Calculated properties

formula & symmetry & functional & largest atomic spin magnetic moment [μ_B] \\
\hline
beta-O & R-3m & Hartree-Fock & 0.908 \\